Calculated properties

RPBE run on Mo on the Al site at the Σ3 (111)[1-10] symmetric tilt grain boundary of CsCl-type NiAl, 1.76 solute atoms/nm² (remark: not checked against measurements) finished: most-stable-site segregation energy, bulk NiAl same-site reference, negative when bound = -0.64 eV